Simulation summary

crystal, space group, method, energy of formation [eV per atom]
V3RuCo2Si3, Imm2, MACE-MPA-0 (machine-learned potential), -0.17